crystal & symmetry & case & functional & remark & mean electron mass [m_e] \\
\hline
Cs4 O6 Te1 W1 & P3 & +6.75% shear strain between [1-100] and [11-20] & LDA & doubtful & 3.37 \\